With HSE12s, we obtain for a sheet of GaInSe2 in Pmma (1 layer thick) a calculated smallest valence-to-conduction band gap at the same k-point of 2.651 eV.
Calculations on a neutral S monovacancy (site 2 of 3) in a sheet of Bi5SbS3Te6 (periodic cell with 30 atoms) with LDA (remark: doubtful: the cells may differ in a second way, such as a distortion that only some of them made, so their differences needn't come from the stated change) yield a CBM depth below vacuum of 4.52 eV.
Calculations on P substituting for Se (next to 1 Ba, 3 Sn and 2 Sr) in BaSrSn2Se4 in P2/m (1 in 16) with LDA (remark: doubtful: it includes the strain energy of another functional's geometry) yield an energy of substitution of 2.11 eV.
With HSE06, we obtain for K4Ag2SbBi in Amm2 a V/N of 35.8 Å³/atom.